We ran PBE on a (010) film of IrNiSi2 (about 12 Å thick (on the ordered crystal's own axes), with Pt for the outermost Ir) and found that its work function is 4.6 eV.
When a (110)-oriented surface of cubic HfNF [F-43m] (5.4 Å thick) is calculated with HSE06@PBE, the ionization energy is 5.7 eV.
We ran SevenNet-0 (machine-learned potential) on monoclinic In<sub>4</sub>GaSb<sub>2</sub>As<sub>3</sub> [Cm] and found that its longitudinal speed of sound in a polycrystal is 3.412 km/s, its transverse speed of sound in a polycrystal is 1.692 km/s and its elastic Debye temperature is 180.0 K.
When a freestanding sheet of 4H-tin(IV) sulfide [P6<sub>3</sub>mc] (3-layer-thick film) is calculated with rSCAN, the ionization energy is 7.1 eV. In the lab, SnS2 (P-3m1) shows an ionisation energy of 6.54 eV.